Calculated properties

| Crystal | Case | Functional | Remark | C_Q(¹¹⁵In) [MHz] | Electric field gradient asymmetry parameter |
|---|---|---|---|---|---|
| low-density amorphous InGaZnO4 (5.53 g/cm³) | In atom (bonded to 6 O at 2.11 to 2.30 Å), quenched structure 2, no defects | r2SCAN | such values missed their lab check, which had only other elements; a learned potential made the glass | -126 | 0.67 |